## bare W(100), one impact of a neutral 25 eV He atom, incident along the normal, on a line that passes 1.16 Å from W at the top and 1.63 Å from W at the top, slab at 0 K
r2SCAN+rVV10 on r2SCAN geometries results
remark: not checked against measurements; a longer run might end differently; one trajectory, not a mean
energy of the relaxed slab containing the He, plus the ejecta at rest, minus that of the untouched slab and the free projectile: 5.71 eV

## ($\bar{1}$11)-oriented hydroxylated monoclinic HfO$_2$ with 2.3 terminal and 2.3 bridging OH per nm², after 4.6 per nm² of its OH were swapped for F, one impact of a neutral 25 eV Ar atom, incident along the normal, aimed at a point 0.1 Å from the highest Hf atom, on a line that passes 1.88 Å from F 0.6 Å above the top and 0.10 Å from Hf 0.4 Å below the top, slab at 0 K
PBEsol on r2SCAN geometries results
remark: not checked against measurements; one trajectory, not a mean; too near zero to tell its sign
E(relaxed slab) + E(departed species at rest) − E(initial slab) − E(free projectile): 0.01 eV

## F-terminated Si(100)-(2×1) (one F per dimer atom), one impact of a neutral 25 eV Ne atom, incident along the normal, aimed at a point 0.1 Å from the highest Si atom, on a line that passes 0.59 Å from F 1.5 Å above the top and 0.10 Å from Si at the top, slab at 0 K
RPBE on r2SCAN geometries results
remark: not checked against measurements; one trajectory, not a mean
E(relaxed slab) + E(departed species at rest) − E(initial slab) − E(free projectile): 3.17 eV